Simulation summary

Q: What does HSE give for the Co$_\text{B}$ defect in zinc-blende boron nitride (neutral defect with 2 unpaired electrons) (remark: rough, as its electronic state depends on the k-points)?
A: The radial distance R of the 4 nearest N atoms from Co is 1.77 Å.